DFT results

| Crystal | Symmetry | Case | Theory | Remark | Result |
|---|---|---|---|---|---|
| amorphous indium gallium zinc oxide with an atomic ratio of In:Ga:Zn = 1:2:1 | - | Ga atom (bonded to 4 O; 3.11 Å from the defect) (the higher in coupling of 2 such) at interstitial H (charge -1; as H on metal; nearest metals In at 1.7 Å, Ga at 2.5 Å, Ga at 3.1 Å, Ga at 3.1 Å and In at 3.2 Å) | r²SCAN | such values missed their lab check; a learned potential made the glass; usually not the lowest form at this charge | C_Q(⁷¹Ga) 18.3 MHz; quadrupolar asymmetry 0.24 |
| zincite (zinc oxide) | - | Li_i-Ag_Zn, charge +1, Cs symmetry, local vibrational mode: the highest of 5 | r²SCAN | its lab check passed, but had no case like this | Δω_harm (⁷Li → ⁶Li at the defect) 41.3 cm⁻¹ |
| the reaction CH3C(O)CHCCCH* → CH2C(O)CHCCCH* + H* on Rh(100) | - | - | r2SCAN+rVV10//rev-vdW-DF2 | not checked against measurements | reaction energy E_rxn, non-interacting separate adsorbates -0.29 eV |
| alpha-cristobalite SiO2 (101) surface, single silanol coverage 4.9 /nm² | - | reaction O-VO(OiPr)2* + H → O-VO(OiPr)(OCMe2)* + H2 (hydrogen abstraction by a radical; following O-H* + VO(OiPr)3 → O-VO(OiPr)2* + iPrOH; the grafted V is bonded to one O of the surface), A = 1.63 nm² per surface cell | RPBE//r2SCAN+rVV10 | not checked against measurements | barrier height referenced to the adsorbed state -0.01 eV; apparent activation energy (TS relative to the separated reactants) 0.07 eV; energy barrier of the reverse surface reaction, from adsorbed products 1.09 eV; overall reaction barrier, maximum energy rise from any state to a subsequent state, including product desorption 0.08 eV |
| monoclinic (P21/c) HfO2 with La on 12.5% of the cation sites and compensating vacancies on 3.12% of the O sites | - | clamped to the polar phase's (001) plane at +2% biaxial strain, in its own lowest orientation, one quasi-random Hf28La4O62 cell | HSE06 on r2SCAN+rVV10 geometries | not checked against measurements | calculated E_gap (counting any defect levels) 5.28 eV |
| amorphous In2O3 | - | In atom (bonded to 5 O; to 6 O without the defect; 2.54 Å from the defect) at an O vacancy (charge 0; the missing O was bonded to 4 In; nearest metals In at 2.0 Å, In at 2.2 Å, In at 2.5 Å, In at 2.5 Å and In at 3.4 Å) | LAK on r2SCAN geometries | such values missed their lab check, which had only other elements; a learned potential made the glass; it may ionize in a larger cell | ¹¹⁵In NQCC (C_Q) -304 MHz |
| iridium monosilicide | Pnma | vacancy-assisted Ga migration, substitutional on the Si site, paired with a Si vacancy, b < a < c setting, chemical potentials limited by the elemental phases or spontaneous vacancy formation, competing compounds neglected | RPBE on r2SCAN geometries | the same calculation in r2SCAN missed its lab check; diffusion in real samples may be far faster | activation energy for diffusion including vacancy formation in the iridium-rich limit 2.85 eV; activation energy for diffusion including vacancy formation in the silicon-rich limit 4.18 eV |
| IGZO | P2/m | Li_Zn-Al_Zn, Ga/Zn order: rows, net charge: +1, spin: 1/2, symmetry: ~C1 | HSE | - | total aluminum spin population 0.00 electrons; total gallium spin population -0.02 electrons; total indium spin population 0.00 electrons; total lithium spin population 0.00 electrons; total oxygen spin population 1.02 electrons; total zinc spin population 0.00 electrons |
| cubic yttrium oxide | - | Cl_O, charge state -1, total spin 1, approximate point group C1 | DD-PBE0 on HSE06 geometries | - | total chlorine spin population 0.01 electrons; total oxygen spin population 0.69 electrons; total yttrium spin population 1.30 electrons |
| elementary step BH3* → BH2* + H* on the Ir(111) surface precovered by 2.5 Me-amd nm⁻² | - | 1.61 nm² cell, Me-amd: N,N'-dimethylacetamidinate | RPBE//rev-vdW-DF2 | no saddle was found on the path; further bonds break past the saddle; the top lies below the separated reactants or products | ΔE_max of the proposed path vs. adsorbed reactant 0.01 eV; maximum energy along the proposed path relative to the separately adsorbed products -0.34 eV |
| adsorbate-free Ta (110) facet | - | Mo atom (bonded to 6 C, and to 2 Ta of the surface) of intact adsorbed Mo(CO)6, surface coverage 0.81 nm⁻² | RPBE ΔSCF on r2SCAN+rVV10 geometries | its lab check passed, but had no case like this; its calibration, in a metal, may not carry over; less sure for a transition metal in a compound | Mo 3d5/2 BE (vs. E_F, one-point calibration to experiment) 228.09 eV |
| Mn at the coincidence interface of Cu(111) with two sheets of 2H-MoS2 | - | 1 solute per 1.04 nm², 19:12 surface unit cell match, twist angle 6.6°, MoS2 strain -0.2% and -0.2% | RPBE+D4 | the same calculation in r2SCAN missed its lab check; an idealized interface, with no sites tried inside the MoS2 | Rice-Wang ΔW_sep per solute, solute retained on the cleaved Cu surface (< 0 embrittling) -0.10 eV |
| silicon dangling bond back-bonded to three silicon atoms near the interface of HfSiO4 with Si(001) | - | 0.5 Å into the Si from interface 2, the lower (001) face of Si against HfSiO4, total charge +1, reaction: Si-H → bare Si + H in a nearby bond | r2SCAN + harmonic transition-state theory | one path at one site in one model; only H's modes are counted; no tunnelling; the same calculation in HSE06 missed its lab check | ratio of reverse rate constants for H and D, k_r(H)/k_r(D), at 125 °C 1.9; ratio of reverse rate constants for H and D, k_r(H)/k_r(D), at 400 °C 1.6 |
| SiH2Cl2 adsorbate on Si-terminated TaSi2(10-12) bearing 6.5 I atoms nm⁻² | - | in-plane cell area 1.53 nm² | rev-vdW-DF2 | the surface itself rearranges; an adsorbed state may be short-lived; it may split as it lands; the search may have missed a lower arrangement of the layer | Bader charge on the adsorbate (net) -0.02 e; change in surface work function after adsorption -0.10 eV; highest harmonic vibrational frequency of the adsorbate 2217 cm⁻¹ |
| monoclinic HfO2:S (P21/c, S on 1.56% of anion sites) | - | fully relaxed Hf32O63S supercell | r2SCAN+rVV10 | not checked against measurements | shortest pseudocubic lattice parameter 5.096 Å; intermediate pseudocubic lattice parameter 5.219 Å; longest pseudocubic lattice constant 5.229 Å |
| surface reaction WCl6(ads) + AlH3(ads) → WCl5(ads) + AlH3Cl(ads) on W(110) | - | - | r2SCAN+rVV10//rev-vdW-DF2 | the same calculation in rev-vdW-DF2 missed its lab check; close to its periodic image, so may depend on the cell's size; the path may rise further; only an estimate, as no saddle converged; further bonds break past the saddle | transition-state energy relative to the separately adsorbed reactants 0.47 eV |
| disilicon dinitride oxide | Cmc21 | Ni_Si, charge -2, spin 1, about C1 symmetry, nucleus: Si with 1 O at 1.64 Å and 3 N at 1.65 to 1.76 Å, 3.16 Å from the atom with the most spin | PBEsol on HSE06 geometries | the isotropic part lacks core polarization | isotropic part of the ²⁹Si hyperfine tensor 2.71 MHz; anisotropic part b of the silicon-29 hyperfine interaction (where A∥ = a + 2b) 0.41 MHz |
| TiN(100) with 2 O substituted for each N at 2.8 per nm², from the bare surface | - | recoil ejection of TiO3 from the surface, 19.26 eV recoil along the outward surface normal applied to TiO3 as a unit, bridging ligands included, 3 Ti-N and 8 O-Ti surface bonds, Ti 1.64 Å beneath the topmost atom, 0.71 nm² supercell, T = 0 K, single MD trajectory | r2SCAN molecular dynamics | - | largest slab-atom displacement at the moment the ejected TiO3 comes clear 0.49 Å |
| beta-gallium oxide | C2/m | S_O, charge +3, spin 1/2, on the O site with 3 Ga at a mean 1.91 Å, about C1 symmetry, nucleus: O with 3 Ga at 1.86 to 1.98 Å, 2.7 Å from the atom with the most spin | r2SCAN on HSE06 geometries | this charge is never the stable one; in a test radical the isotropic part was over 25% off the all-electron value | ¹⁷O Fermi contact term -21.9 MHz; ¹⁷O dipolar hyperfine coupling T (A∥ = a_iso + 2T) -14.4 MHz |
| Ge(110) with adsorbed H covering the rest of the surface | - | band of the symmetric B-H stretch of BH2 bonded to two Ge (one mode per cell) at the reacting site after the step B2H6(g) → BH3* + BH3(g) (at two bonded surface atoms (bare Ge and bare Ge)), in-plane cell area of 1.4 nm² | GGA-PBEsol | the product may have lower forms | ν̃_harm 2471 cm⁻¹ |
| Al substituting for Se in free-standing monolayer 1T-PtSe2 | - | - | rev-vdW-DF2 | such values missed their lab check | (1+/0) thermodynamic transition level above the valence band edge 0.08 eV; donor ionization energy (1+/0) 1.23 eV; (+1/0) charge transition level relative to the vacuum level -5.78 eV; acceptor ionization energy (0/1-) 0.82 eV; (0/1-) thermodynamic transition level below the conduction band edge 0.49 eV; (0/-1) charge transition level relative to the vacuum level -5.04 eV |
| atomic H adsorbed on Al/Ni-terminated NiAl(110) precovered with 3.2 CH2CHCH2 per nm² | - | in-plane cell area 0.94 nm² | RPBE//rev-vdW-DF2 | the same calculation in rev-vdW-DF2 missed its lab check on clean surfaces; the layer rearranges into a lower form than its reference | ΔE_f (vs. H2(g)) -0.24 eV; change in adsorption energy relative to the clean surface (positive = weaker binding) -0.06 eV |
| amorphous Ga-Zn oxide (Ga:Zn = 1:5) | - | 12 O atoms (those within 4 Å of the defect) at an O vacancy (charge +2; the missing O was bonded to 4 Zn; nearest metals Zn at 1.9 Å, Zn at 2.0 Å, Zn at 2.3 Å, Zn at 2.4 Å and Ga at 2.9 Å) | r²SCAN | not checked against measurements; a learned potential made the glass; without the cell's charged background, about 0.2 eV higher per unit of positive charge | average initial-state O 1s core-level binding energy shift relative to the same atoms in the defect-free structure 0.13 eV |
| initially bare GaAs(110), after adsorbing 0.7 O per nm² | - | reaction 1/2 O2(g) → O(surface), 1.35 nm² cell | rev-vdW-DF2//r2SCAN+rVV10 | r2SCAN+rVV10 missed its lab check on metals; a rebuilt layer, which a real surface needn't reach | average reaction energy from zero to this coverage -2.00 eV |
| rutile SnO2 | P42/mnm | Ag on Sn's site, charge -1, spin 1, about D2h symmetry | r2SCAN on HSE06 geometries | - | total silver spin population 0.84 electrons; total oxygen spin population 1.14 electrons; total tin spin population 0.02 electrons |
| V_O with added N near the a-SiO2/a-InGaZnO4 interface (model 2) | - | 1.3 angstroms inside the InGaZnO4 (amorphous) from interface 2 | HSE | one site in one model; a lower structure may be missing; includes a wider rearrangement of the stack; an unsure charge correction; not checked against measurements | reaction energy of passivation with N2 as the atomic reservoir, E_F at midgap of amorphous InGaZnO4 (negative if exothermic) 1.02 eV; ΔE of the reaction defect + NH3 → passivated defect + 3/2 H2 at E_F = midgap of amorphous InGaZnO4 (ΔE < 0 exothermic) 2.13 eV |
| aqueous conversion of [Pt(CH2N5)(OH)(H2O)2] (square planar, singlet, ligand bound by 1 ring N) to [Pt(CH3N5)(OH)2(H2O)] (square planar, singlet, ligand bound by 1 ring N, protonated at ring N) | - | balanced by liquid water; ligand, in any protonation state: 5-aminotetrazolate | LC-ωPBE-D3(BJ)/SMD//B3LYP-D4 with no outer waters | not checked against measurements | standard Gibbs free energy change at 25 °C 3.5 kJ/mol |
| HNMe2 adsorbed on bare α-Al2O3(1-102) | - | molecularly adsorbed at 0.82 per nm² | HSE06-D3//r2SCAN+rVV10 | - | binding energy to the surface (negative if bound) -2.03 eV |
| tungsten carbide | P-6m2 | B_i, p(B2H6) = p(H2) = 1 bar, assuming no compound formation | r2SCAN+rVV10 on rescaled r2SCAN geometries | not checked against measurements | log10 of the boron solubility (atoms per host atom) at 100 °C -4.2 |
| the gas-phase ligand exchange Ni(acac)2 + SiH(CH3)3 → NiH(acac) + Si(CH3)3(OC(CH3)(CHC(CH3)(O))) | - | acac: acetylacetonate | transition-state theory with Eckart tunneling on ωB97M-V//ωB97X-D3(BJ) | not checked against measurements; a ground state's spin is unsure | common logarithm of the limiting high-pressure reaction probability per collision at 100 °C -16.3; common logarithm of the limiting high-pressure reaction probability per collision at 200 °C -14.3; common logarithm of the limiting high-pressure reaction probability per collision at 300 °C -13.0; common logarithm of the limiting high-pressure reaction probability per collision at 400 °C -12.1 |
| amorphous indium gallium zinc oxide with an atomic ratio of In:Ga:Zn = 1:3:2 | - | Zn atom (bonded to 4 O; 3.10 Å from the defect) at interstitial H (charge -1; as H on metal; nearest metals Ga at 1.6 Å, Zn at 2.3 Å, Zn at 2.4 Å, Ga at 2.7 Å and Zn at 3.1 Å) | HSE06 on r2SCAN geometries | such values missed their lab check; a learned potential made the glass; usually not the lowest form at this charge | ⁶⁷Zn C_Q 20.8 MHz |
| inverse spinel zinc orthostannate | P4122 | As_O, site 8d, coordination Zn ×3, Sn ×1, d_avg = 2.04 Å | r2SCAN with HSE06 band edges | a lower state may be missing; this method missed its lab check on levels | ZPL (h⁺ capture at q = -1) 2.98 eV; relaxation energy E_rel (hole capture, initial charge -1) 0.65 eV; mean energy of the phonons coupled to hole capture by a centre of charge -1 52 meV; lower bound on the HR factor for hole capture at charge -1 12.4; classical activation barrier to radiationless hole capture at a centre of charge -1 2.09 eV; emission bandwidth at room temperature for hole capture by a center of charge -1 0.50 eV |